{"compound": "monoclinic ordered In0.4Ga0.2Al0.4P", "space_group": "Cm, no. 8", "system": "under biaxial strain of -3% in the (010) plane", "method": "GFN1-xTB (tight binding)", "strain energy [meV/atom]": 17.25, "mean biaxial stress (tension positive) [GPa]": -3.973}
{"compound": "monoclinic ordered Sn0.5Si0.5O2", "space_group": "P2, no. 3", "method": "BLYP", "remark": "doubtful: it includes the strain energy of another functional's geometry", "enthalpy of formation [eV per atom]": -2.06}
{"compound": "InScO3", "space_group": "Cm", "method": "PBEsol", "lowest optical-branch frequency at the BZ center (negative for an imaginary mode) [cm⁻¹]": 62.43}
{"compound": "Zr5C2N3", "space_group": "R-3m", "method": "MACE-MPA-0 (machine-learned potential)", "remark": "without LO-TO splitting", "highest Γ-point phonon frequency [cm⁻¹]": 543}
{"compound": "PdPt3Ge2Si2", "space_group": "Pm", "method": "MACE-MPA-0 (machine-learned potential)", "lowest optical-branch frequency at the BZ center (negative for an imaginary mode) [cm⁻¹]": 41.03}
{"compound": "zinc-blende InP", "space_group": "F-43m", "system": "+1% biaxial strain in the (001) plane", "method": "PBEsol", "lowest optical-branch frequency at the BZ center (negative for an imaginary mode) [cm⁻¹]": 293.5}
{"compound": "SnSSe", "system": "ultrathin sheet, lattice parameters set to TiSSe values", "method": "HSE03", "calculated bandgap [eV]": 0.67}
{"compound": "hcp Y", "space_group": "P6_3/mmc, no. 194", "method": "r2SCAN", "a-axis lattice constant [angstrom]": 3.685, "lattice parameter c [angstrom]": 5.703, "ρ [g/cm³]": 4.403, "mean NN distance [angstrom]": 3.558, "shortest Y nearest-neighbour distance [angstrom]": 3.558, "longest Y–X distance (X = first-shell neighbor) [angstrom]": 3.685, "experiment": "a = 3.65, c = 5.73 Å (293 K), density 4.469 g/cm³ (α, hcp)"}